Within MACE-MPA-0 (machine-learned potential), Al₃B₃As₄Sb₂ in P3m1, no. 156 is found to have an incompressibility of 73 GPa. Within PET-OMat-S (machine-learned potential), Mg₂Co₂Ga₃ in C2/m, no. 12 is found to have an incompressibility of 81 GPa. Pt₂PdCo₃ in P3m1, no. 156 was studied in PBEsol, where its incompressibility equals 243 GPa. Within PET-OMAD-S+D3(BJ) (machine-learned potential), Zn4SbP3Cl4 in Cm is found to have an incompressibility of 30 GPa. Ta₇Co in Pm3̄, no. 200 was studied in SevenNet-0 (machine-learned potential), where its incompressibility equals 205 GPa. Al₆P₃AsSb₂ in P3m1, no. 156 (at the lattice parameters of Ga₆P₃AsSb₂) was studied in PET-MAD-S 1.6 (machine-learned potential), where its incompressibility equals 70 GPa. Within MACE-MPA-0 (machine-learned potential), MgSc2Ru in P4/mmm is found to have an incompressibility of 67 GPa. Y₃Sb₂Te in P3̄m1, no. 164 was studied in r²SCAN, where its incompressibility equals 63 GPa.